CdHgSTe [R3m], -3% biaxial strain in the (0001) plane by Stillinger-Weber (force field) → strain energy per atom 14.78 meV per atom, direction-averaged in-plane stress σip (positive for tension) -2.784 GPa
WMoGe₂Si₂ [Cm], -3% biaxial strain in the (010) plane by SevenNet-l3i5 (machine-learned potential) → strain energy per atom 26.37 meV per atom, direction-averaged in-plane stress σip (positive for tension) -10.12 GPa
Ni₃Cu₃Sn₂ [Amm2], +1.2% biaxial strain in the (100) plane by MACE-MPA-0 (machine-learned potential) → strain energy per atom 2.369 meV per atom, direction-averaged in-plane stress σip (positive for tension) 2.241 GPa
ordered Sn₀.₅Ge₀.₅N [Ima2], +1.5% biaxial strain in the (001) plane, other dimensions held by SevenNet-l3i5 (machine-learned potential) → strain energy per atom 4.114 meV per atom, direction-averaged in-plane stress σip (positive for tension) 2.901 GPa
TiNiAl [Amm2], +1% uniaxial strain along [010] by PET-OMat-S (machine-learned potential) → strain energy per atom 0.886 meV per atom, uniaxial stress (tension positive) 2.010 GPa
GaTe, sheet, -1.2% biaxial strain in its plane by LDA → strain energy per atom 2.826 meV per atom, mean normal membrane stress (tension positive) -1.043 N/m
wurtzite BeO [P63mc], +1.6% biaxial strain in the (10-10) plane by PBEsol → strain energy per atom 4.972 meV per atom, direction-averaged in-plane stress σip (positive for tension) 7.476 GPa
defect chalcopyrite CdAl₂Te₄ [I-4], +1% uniaxial strain along [100] by PBE → strain energy per atom 0.285 meV per atom, uniaxial stress (tension positive) 0.277 GPa
ZrPtS₄ [P2/m], -3% uniaxial strain along [010] by PET-OMat-S+D3(BJ) (machine-learned potential) → strain energy per atom 8.030 meV per atom, uniaxial stress (tension positive) -4.376 GPa
bilayer iridate Sr₃Ir₂O₇ [Ccce], +2% uniaxial strain along [100] by SevenNet-l3i5 (machine-learned potential) → strain energy per atom 1.720 meV per atom, uniaxial stress (tension positive) 2.033 GPa
ordered Ga₀.₅Al₀.₅ [R-3m], -2% biaxial strain in the (0001) plane by PBEsol (remark: doubtful: the k-mesh, or the interpolation on it, may be too coarse) → strain energy per atom -0.768 meV per atom, direction-averaged in-plane stress σip (positive for tension) 0.806 GPa
Y₂ScInN₄ [R-3m], +2% biaxial strain in the (10-10) plane by PET-MAD-S 1.6+D3(BJ) (machine-learned potential) → strain energy per atom 11.70 meV per atom, direction-averaged in-plane stress σip (positive for tension) 6.880 GPa
indium(II) telluride [P6₃/mmc], -3.6% biaxial strain in the (0001) plane, other dimensions held by PET-OMAD-S+D3(BJ) (machine-learned potential) → strain energy per atom 20.46 meV per atom, direction-averaged in-plane stress σip (positive for tension) -3.031 GPa
Ti2Mo2CN [I-4m2], -1.2% biaxial strain in the (100) plane by PET-OMAD-S (machine-learned potential) → strain energy per atom 4.139 meV per atom, direction-averaged in-plane stress σip (positive for tension) -4.528 GPa
Nb₈C₅N [Cmmm], -1.5% biaxial strain in the (010) plane, other dimensions held by PET-OMat-S (machine-learned potential) → strain energy per atom 11.90 meV per atom, direction-averaged in-plane stress σip (positive for tension) -10.54 GPa
TiVO₄ [Pc], -2.25% uniaxial strain along [010], other dimensions held by PET-OMat-S (machine-learned potential) → strain energy per atom 3.967 meV per atom, uniaxial stress (tension positive) -5.799 GPa
NbWS₃Se [P3m1], +2.4% biaxial strain in the (0001) plane by GFN1-xTB (tight binding) → strain energy per atom 11.04 meV per atom, direction-averaged in-plane stress σip (positive for tension) 4.017 GPa
Mg3Cu3As4 [P-43m], +1% biaxial strain in the (001) plane by PET-OMat-S (machine-learned potential) → strain energy per atom 0.926 meV per atom, direction-averaged in-plane stress σip (positive for tension) 0.746 GPa
HfTiMo2Si8 [Pm], -1.6% biaxial strain in the (100) plane by SevenNet-l3i5 (machine-learned potential) → strain energy per atom 3.410 meV per atom, direction-averaged in-plane stress σip (positive for tension) -2.284 GPa
ordered Ge₀.₇₅Si₀.₂₅ [Pmn2₁], +1.5% uniaxial strain along [001] by Tersoff (force field) → strain energy per atom 2.171 meV per atom, uniaxial stress (tension positive) 2.126 GPa
ScNaF₄ [R-3m], +1.6% uniaxial strain along [0001] by PBEsol → strain energy per atom 0.532 meV per atom, uniaxial stress (tension positive) 1.110 GPa
ordered Cu₂Sb₀.₅As₀.₅ [P4mm], +2% uniaxial strain along [100], other dimensions held by PET-OMAD-S (machine-learned potential) → strain energy per atom 2.657 meV per atom, uniaxial stress (tension positive) 2.848 GPa
Hf₂NbO₆ [P-3m1], +0.75% uniaxial strain along [1-100] by PET-OMAD-S (machine-learned potential) → strain energy per atom 0.452 meV per atom, uniaxial stress (tension positive) 1.811 GPa
SrTiNi₂Bi₂ [R3m], +1.6% biaxial strain in the (0001) plane by PBEsol → strain energy per atom 4.452 meV per atom, direction-averaged in-plane stress σip (positive for tension) 2.195 GPa
NbW₃S₈ [P-6m2], +2.4% biaxial strain in the (0001) plane by GFN1-xTB (tight binding) → strain energy per atom 12.71 meV per atom, direction-averaged in-plane stress σip (positive for tension) 4.726 GPa
GeSi₂O₆ [C222], -1% uniaxial strain along [001] by rigid-ion Morse (force field) → strain energy per atom 0.405 meV per atom, uniaxial stress (tension positive) -0.852 GPa
Zn₂SnGeO₆ [R3], +0.8% biaxial strain in the (0001) plane by PBEsol → strain energy per atom 1.500 meV per atom, direction-averaged in-plane stress σip (positive for tension) 3.114 GPa
brannerite-type ZnV2O6 [C2/m], -2.4% biaxial strain in the (001) plane, other dimensions held by PBEsol → strain energy per atom 13.07 meV per atom, direction-averaged in-plane stress σip (positive for tension) -7.975 GPa
ScInB₂O₆ [R-3], +2.4% uniaxial strain along [1-100], other dimensions held by PBEsol → strain energy per atom 5.406 meV per atom, uniaxial stress (tension positive) 7.424 GPa
ordered InP₀.₅As₀.₅ [I-42d], +1.6% biaxial strain in the (100) plane by PBEsol → strain energy per atom 3.219 meV per atom, direction-averaged in-plane stress σip (positive for tension) 1.196 GPa
Pd₆AlBBi [P-6], -3.6% uniaxial strain along [0001] by PET-OMat-S (machine-learned potential) → strain energy per atom 4.904 meV per atom, uniaxial stress (tension positive) -3.046 GPa
anti-CdCl2-type dicesium oxide, +1.2% biaxial strain in the (0001) plane by r²SCAN+D3(BJ) → strain energy per atom 0.748 meV per atom, direction-averaged in-plane stress σip (positive for tension) 0.298 GPa